Simulation summary

Compound, Space group, Case, Method, N(E) within ~0.4 eV of E_F [states/eV per atom]
PtIn2, "Fm-3m, no. 225", "Ga-for-In substitution (GaIn), 2.5% Ga doping", PBEsol, 0.389
Rh4ZnGe2, "P4/mmm, no. 123", "neutral Zn-site vacancy (VZn), 28-site supercell", PBEsol, 0.468
TaS2 (tantalum disulfide), -, 2D slab, MS-B86bl, 0.464
PtAu4, "I4/m, no. 87", "neutral Au-site vacancy (VAu), 30-site supercell", LDA, 0.382
Zr8N3O2, "C2/m, no. 12", "Sn-for-Zr substitution (SnZr) (next to 2 N and 2 O), 1 of 16 replaced", GAM, 0.472
Zr3GaN, "Cmcm, no. 63", "H-for-N substitution (HN), 1 of 6 replaced", HSE06, 0.439
Hf2Zr5NbN8, "P2/m, no. 10", "neutral Nb-on-Zr antisite defect (NbZr) (site 2 of 2), 32-site supercell", PBEsol, 0.334
BaPdRhGe2, "I-4m2, no. 119", "neutral Rh-site vacancy (VRh), 25-site supercell", HSE06, 0.391